Computed values

crystal; space group; system; theory; remark; result; observed
KCuVN2; P-4m2; +2% uniaxial strain along [110]; PBE; -; net magnetic moment 0.2 μB per atom; -
4H-metallic silver; P6₃/mmc, No. 194; -; LDA (VWN); -; computed band gap 0.0 eV; Ag (Fm-3m): band gap 0 eV (a metal, no gap)
AlGaAsP; Pmm2; -; r2SCAN+rVV10; doubtful; mean electron effective mass 0.37 electron masses; -
Pt₆Ge₂Si; P6̄2m, No. 189; -; PBEsol; -; density of states within about 0.2 eV of the Fermi level 0.204 states/eV per atom; -
MgNi₂F₈; I422, No. 97; -; PBE+U; -; net magnetic moment 0.2 μB per atom; -
In8P7As; Cm; -; PBE; -; hole mass (harmonic mean over directions) 0.069 m_e; -
InB5N5P; P3m1; -; PBE+D3(BJ); -; density of states within about 0.4 eV of the Fermi level 0.229 states/eV per atom; -
PbHfSi₃O₉; P6̄c2, No. 188; -; MACE-MPA-0 (machine-learned potential); without LO-TO splitting; highest zone-center phonon frequency 1051 cm⁻¹; -
NaCu₃OS; R3m, No. 160; -; PBE+U+D3; -; mean electron effective mass 1.54 electron masses; -
CdHgSSe; P3m1; -; LDA; without LO-TO splitting; highest zone-center phonon frequency 267 cm⁻¹; -
CdMnTe₂; R3m, No. 160; -; PBE; not the ground state; formation energy -0.3 eV per atom; -
Li5TaO5; C2/m; -; PBE; -; computed smallest direct gap 3.830 eV; -
VW3; Cmmm; +2.4% biaxial strain in the (010) plane; optB88-vdW; -; volume 16 Å³ per atom; -
ZnMgFeH₆; F4̄3m, No. 216; -; PBEsol; -; bulk modulus 96 GPa; -
Hf2ZrTiO8; R3m; -; PBEsol; -; "lattice constant a 3.535 Å; lattice constant c 34.16 Å; density 8.409 g/cm³; mean distance to the nearest neighbour 2.122 Å"; -
CdZnSeTe; Pmm2; +2% biaxial strain in the (001) plane, other dimensions held; rSCAN; -; computed smallest direct gap 1.116 eV; -